Computed values

| Compound | Space group | Theory | Elastic tensor component C11 [GPa] | Elastic tensor component C12 [GPa] | Elastic tensor component C13 [GPa] | Elastic tensor component C33 [GPa] | Elastic tensor component C44 [GPa] |
|---|---|---|---|---|---|---|---|
| KRbCr2O3 | R-3m | CHGNet 0.3.0 (machine-learned potential) | 70.53 | 28.63 | 4.37 | 5.55 | 0.01 |
| S | P3_121 | SevenNet-l3i5 (machine-learned potential) | 4.11 | 1.60 | 0.58 | 50.09 | -0.10 |